Computed values

At the HSE06+D3 level, CBr3F3Ge [C2/m] (at 1 GPa) shows a longest C–neighbour distance in the first coordination sphere of 1.349 Å and a relative change in volume ΔV/V0 of -11.99 %.
At the DFT (r2SCAN) level, Ge10SiC [Cm] (at 2 GPa) shows a longest C–neighbour distance in the first coordination sphere of 2.199 Å and a relative change in volume ΔV/V0 of -2.340 %.
According to r2SCAN+D3(BJ), C6H8N2O2 [P21/c] (at 6 GPa) has a longest C–neighbour distance in the first coordination sphere of 1.466 Å and a relative change in volume ΔV/V0 of -18.18 %.
At the HSE06+D3 level, C4OS5 [Pc] (at 2 GPa) shows a longest C–neighbour distance in the first coordination sphere of 1.720 Å and a relative change in volume ΔV/V0 of -14.98 %.
According to DFT (r2SCAN), Ge5C7 [Cm] (-1.2% biaxial strain in the (001) plane) has a longest C–neighbour distance in the first coordination sphere of 1.987 Å and a strain perpendicular to the (001) plane of 0.905 %.
According to DFT (r2SCAN), Ti2Ta2Nb2C3 [C2/m] (+1.5% uniaxial strain along [100]) has a longest C–neighbour distance in the first coordination sphere of 2.207 Å and an average lateral strain of -0.558 %.
According to DFT (r2SCAN), VTi5C6 [C2/m] (+1.5% biaxial strain in the (100) plane) has a longest C–neighbour distance in the first coordination sphere of 2.195 Å and a strain perpendicular to the (100) plane of -0.745 %.
At the r2SCAN+D3(BJ) level, C38H22 [P21/c] (at 0.5 GPa) shows a longest C–neighbour distance in the first coordination sphere of 1.430 Å.
At the rVV10 level, C10H16N2O8Pd [P1] (at 1.5 GPa) shows a longest C–neighbour distance in the first coordination sphere of 1.499 Å and a relative change in volume ΔV/V0 of -5.661 %.
According to DFT (r2SCAN), Sn4Ge10SiC [P1] (-0.75% biaxial strain in the (001) plane) has a longest C–neighbour distance in the first coordination sphere of 2.268 Å and a strain perpendicular to the (001) plane of 0.514 %.
At the DFT (r2SCAN) level, W2Mo2CrC5 [Amm2] shows a longest C–neighbour distance in the first coordination sphere of 2.201 Å.
According to DFT (r2SCAN), W2Si3C5 [Imm2] (-1.5% uniaxial strain along [010]) has a longest C–neighbour distance in the first coordination sphere of 2.164 Å and an average lateral strain of 0.425 %.
At the DFT (r2SCAN) level, Pb5Si4C3 [Pm] (at 0.5 GPa) shows a longest C–neighbour distance in the first coordination sphere of 1.802 Å and a relative change in volume ΔV/V0 of -0.932 %.
According to HSE06+D3, C2H10BN [P21/c] (at 3 GPa) has a longest C–neighbour distance in the first coordination sphere of 1.087 Å and a relative change in volume ΔV/V0 of -16.24 %.
According to HSE06+D3, C30H18 [P21/c] (at 6 GPa) has a longest C–neighbour distance in the first coordination sphere of 1.446 Å and a relative change in volume ΔV/V0 of -19.75 %.
At the r2SCAN+D3(BJ) level, C5H4N2O2 [P21/m] (at 1 GPa) shows a longest C–neighbour distance in the first coordination sphere of 1.500 Å.